DFT results

When Be on Ga's site next to Mg on Ga's site in wurtzite GaN in P63mc (charge -1, spin 1/2, about C1 symmetry, nucleus: Ga with 4 N at 1.94 to 1.96 Å, 3.43 Å from the atom with the most spin) is calculated with HSE06 (remark: the isotropic part lacks core polarization), the gallium-69 contact hyperfine constant is -20.0 MHz and the Ga-69 dipolar hyperfine constant A_dip (A∥ = A_iso + 2A_dip) is 0.58 MHz.
When Ca on Ga's site next to Ge on Ga's site in β-Ga2O3 in C2/m (charge +1, spin 1/2, on the Ga site with 4 O at a mean 1.84 Å and the Ga site with 6 O at a mean 2.00 Å, about C1 symmetry, nucleus: Ga with 6 O at 1.94 to 2.09 Å, 4.4 Å from the atom with the most spin) is calculated with r2SCAN on HSE06 geometries (remark: the isotropic part lacks core polarization; in a test radical the isotropic part was over 25% off the all-electron value), the gallium-69 contact hyperfine constant is -13.4 MHz and the Ga-69 dipolar hyperfine constant A_dip (A∥ = A_iso + 2A_dip) is 0.79 MHz.